| crystal | symmetry | system | theory | binding energy (positive if they attract) (Sn_Hf(0) + Sr_Hf(-2) → Sn_Hf–Sr_Hf(-2)) [eV] |
|---|---|---|---|---|
| monoclinic HfO2 | P21/c | Sn on Hf's site next to Sr on Hf's site | DFT-r2SCAN | 0.17 |